DFT results

CdAlInS2Te2 (C2) was studied in r²SCAN, where its lattice constant a equals 8.423 Å, its lattice constant b equals 11.04 Å, its lattice constant c equals 6.056 Å, its density equals 4.586 g/cm³, its mean distance to the nearest neighbour equals 2.446 Å and its β of the conventional cell equals 132.5 °. Within B1WC, Al4 In1 P4 Sb1 (Imm2) (cell parameters taken from InAl4P4As) is found to have a calculated band gap of 0.81 eV. Nb6 Ta5 W1 (Immm) was studied in PBEsol, where its elastic Debye temperature equals 271.4 K. CaFeO2 (P4/mmm) was studied in TPSS, where its density of states within about 0.2 eV of the Fermi level equals 0.447 states/eV per atom, its mean Fermi velocity equals 3.595 10⁵ m/s, its spin polarisation near the Fermi level equals -63.80 % and its largest spin moment on one atom equals 2.849 μB. Within PBEsol, Al6 Ni1 Ru3 (Amm2) is found to have a density of states within about 0.2 eV of the Fermi level of 0.374 states/eV per atom. Mg2TeSe5 (C2/c) was studied in r²SCAN, where its density equals 4.633 g/cm³, its mean distance to the nearest neighbour equals 2.580 Å, its lattice constant a equals 12.62 Å, its lattice constant b equals 7.035 Å, its lattice constant c equals 9.402 Å and its β of the conventional cell equals 101.3 °. MgZn3Se3Te (Amm2) was studied in PBEsol, where its lattice constant a equals 4.116 Å, its lattice constant b equals 8.244 Å, its lattice constant c equals 11.66 Å, its density equals 4.912 g/cm³ and its mean distance to the nearest neighbour equals 2.476 Å. Co1 Fe2 Ni4 Pd1 (P4/mmm) (cell parameters taken from Fe2PtPdNi4) was studied in HSE03, where its net magnetic moment equals 1.49 μB per atom. Al2 Ga3 In1 Mn6 (Cm) was studied in PBEsol, where its lattice constant a equals 7.716 Å, its lattice constant b equals 7.223 Å, its lattice constant c equals 6.070 Å, its density equals 7.324 g/cm³, its mean distance to the nearest neighbour equals 2.590 Å and its β of the conventional cell equals 108.5 °. Within PBEsol, Ag2 Cd1 S1 Se3 Sn1 (Amm2) is found to have a volume of 26.4 Å³ per atom. Within PBEsol, Sc2YSe (R3m) is found to have a formation energy of -0.78 eV per atom. IrNi5 (P-62m) was studied in WC, where its calculated band gap equals 0.00 eV.